DFT results

r2SCAN+rVV10 on rescaled r2SCAN geometries predicts that C bound to the Ni vacancy in NiSi2 in Fm-3m (remark: not checked against measurements) has a log10 of the vacancy-to-host-atom ratio at which half of the carbon is trapped at 100 °C of -21.7, a log10 of the vacancy-to-host-atom ratio at which half of the carbon is trapped at 400 °C of -12.0 and a log10 of the vacancy-to-host-atom ratio at which half of the carbon is trapped at 800 °C of -7.6.